At the PET-OMat-S (machine-learned potential) level, CoB in Cmcm shows a bulk elastic modulus of 287 GPa. At the PET-MAD-S 1.6 (machine-learned potential) level, Cu3AgIn4Te8 in R3m shows a bulk elastic modulus of 42 GPa. According to PET-OMat-S (machine-learned potential), Ru₂CoCu in P6̄m2 has a bulk elastic modulus of 210 GPa. According to DFT-PBEsol, Mg₅Rh₆Sn in Cmmm has a bulk elastic modulus of 139 GPa.